Simulation summary

When FeTa3 (space group Pm-3n) is calculated with AM05, the atomic volume is 15.8 Å^3/atom.

We ran HSE06 on Bi2Ru (space group Fm-3m) and found that its atomic volume is 23.9 Å^3/atom.

We ran r²SCAN on CdO8Zn7 (space group P3m1) and found that its atomic volume is 12.4 Å^3/atom.

We ran SevenNet-0+D3(BJ) (machine-learned potential) on Ba3Pb2Nb4O15 (space group P3m1) and found that its atomic volume is 14.3 Å^3/atom.